Computed values

DFT (LDA) predicts that MgZn2HgSTe3 in Pm (remark: doubtful: it includes the strain energy of another functional's geometry) has a formation energy from the elements of -0.50 eV/atom.